First-principles data

| formula | space group | case | method | remark | result |
|---|---|---|---|---|---|
| gas-phase reaction SiH2(NMe2)2 + NH3 → SiH2(NH2)(NMe2) + HNMe2 | - | - | CCSD(T)//PBE0-D3(BJ) | not checked against measurements | enthalpy change of the reaction at 298 K 6.3 kJ mol⁻¹ |
| amorphous InGaZnO4 | - | In atom (bonded to 5 O; 3.20 Å from the defect) at an O vacancy holding two H (charge 0; as two H on metals; the missing O was bonded to 1 Ga and 3 Zn; nearest metals Zn at 1.7 Å, Zn at 1.9 Å, Zn at 2.5 Å, Ga at 3.1 Å and In at 3.4 Å) | r2SCAN | not checked against measurements; a learned potential made the glass; with the core hole its sign may differ | initial-state chemical shift of the In 1s binding energy from its mean in the defect-free film 0.02 eV; initial-state contribution to the In 1s binding energy shift, referenced to the same atom with no defect present 0.17 eV |
| gas-phase reaction [InH2(OMe)]2 → 2 InH2(OMe) | - | - | a collision-limit estimate on ωB97M-V//PBE0-D3(BJ) | not checked against measurements | upper limit of log10 k∞ (k∞ in s⁻¹) at 200 °C -3.8; upper limit of log10 k∞ (k∞ in s⁻¹) at 300 °C 0.2; upper limit of log10 k∞ (k∞ in s⁻¹) at 400 °C 3.0 |
| α-cristobalite SiO2(101) with 4.9 single silanols per nm² | - | O atom (in C3H10NOSi; bonded to H and Si; accepting an H bond from O, donating an H bond to O) of the adsorbed product of the step O-SiMe2(NMe2)* + H2O → O-SiMe(NMe2)(OH)* + CH4 (earlier: SiMe2(NMe2)2 binds at O-H and loses NMe2 as HNMe2), coverage 0.61 per nm² | r2SCAN ΔSCF on r2SCAN+rVV10 geometries | its lab check passed, but had no case like this; the product may have lower forms | BE(O 1s) relative to E_vac of the surface prior to adsorption (single-line experimental calibration) 538.18 eV; ΔEB(O 1s) relative to the substrate line 0.20 eV; initial-state contribution to the O 1s core-level shift relative to the substrate peak -0.07 eV; final-state contribution to the O 1s core-level shift relative to the substrate peak 0.27 eV |
| Ge-doped InGaZnO4 (R3m, 25% of Zn sites substituted, 3.1×10²¹ cm⁻³) | - | Ga/Zn layer-ordered crystal, periodic neutral dopants, pristine r2SCAN cell, no SOC | TASK on r2SCAN geometries | the same calculation in HSE06 missed its lab check | rigid-band optical mass m*_opt along c of the undoped crystal at matched electron density 1.10 m_0; rigid-band optical mass m*_opt perpendicular to c of the undoped crystal at matched electron density 0.684 m_0 |
| aqueous [In(NH3)2(H2O)4]³⁺ ion | - | geometry: octahedral, multiplicity: 1 | B3LYP-D4/C-PCM with 12 explicit outer waters | - | mean indium–ammonia bond length 2.215 Å; average In–OH₂ bond length 2.243 Å; no. of H-bonds donated to outer H₂O 11; number of H-bonds accepted from outer-shell waters 3 |
| O-vacancy defect near the interface of an amorphous Al2O3 film on amorphous InGaZn4O7 | - | with the Fermi level at the a-InGaZn4O7 VBM and O2 molecules as reference state, 1.0 Å into a-InGaZn4O7 from interface 1, bonds to 1 aluminum, 2 gallium and 1 zinc | HISS | one site in one model; not converged with the cell's size; a lower structure may be missing; not checked against measurements | defect formation energy in charge state +2 -1.64 eV |
| platinum dialuminide | Fm-3m, No. 225 | V_Pt–N complex, N coordinated by 4 Al | RPBE on rescaled r2SCAN geometries | not checked against measurements; a lower, broken-up form of the interstitial isn't counted | interstitial N–vacancy binding energy without zero-point correction (positive = attractive) 2.40 eV; trapping energy of interstitial nitrogen at the vacancy (positive if trapping is favourable, including r2SCAN zero-point energy) 2.41 eV |
| near-interfacial oxygen vacancy in the Si4O5N2/Si(001) system | - | 4.3 Å from interface 1 in a-Si4O5N2, coordinated by 2 Si | r2SCAN | one site in one model; the same calculation in HSE06 missed its lab check | disproportionation energy U_eff for 2 D^q → D^(q+1) + D^(q−1), q = +1 -1.96 eV |
| monoclinic hafnium oxide | - | P_O, charge +2, spin 1/2, on the O site with 3 Hf at a mean 2.08 Å, about C1 symmetry, nucleus: Hf with 6 O at 2.03 to 2.27 Å and 1 P at 2.82 Å, 2.82 Å from the atom with the most spin | HSE06 | this charge is never the stable one | integrated spin magnetization in the atom's Voronoi volume 0.081 electrons; s contribution to the site's PAW-sphere spin magnetisation 0.001 electrons; p-orbital spin population in the atom's PAW sphere 0.005 electrons; Nd↑ − Nd↓ in the atom's PAW sphere 0.041 electrons |
| V_O in amorphous In-Zn-O (In:Zn = 2:1 at. ratio) | - | structure 8, 168 atoms per cell, EF = EC, μ = ½E(O2) | r2SCAN | a learned potential made the glass; not checked against measurements | formation energy E^f[X^q] of the lowest-energy site, q = +2 0.83 eV; formation energy E^f[X^q] of the lowest-energy site, q = 0 2.79 eV |
| amorphous In-Ga-Zn oxide (In:Ga:Zn = 3:1:1) | - | In atom (neighbours O at 2.13, 2.16, 2.20, 2.26 and 2.57 Å; H at 1.79 Å; nearest metal Ga at 3.01 Å; 1.79 Å from the defect) at interstitial H (charge -1; as H on metal; nearest metals In at 1.8 Å, Ga at 1.8 Å, In at 3.1 Å, Ga at 3.1 Å and In at 3.4 Å) | HSE06 on r2SCAN geometries | such values missed their lab check, which had only other elements; a learned potential made the glass; usually not the lowest form at this charge | C_Q (e²qQ/h) of ¹¹⁵In -322 MHz; asymmetry parameter of the nuclear quadrupole interaction 0.22 |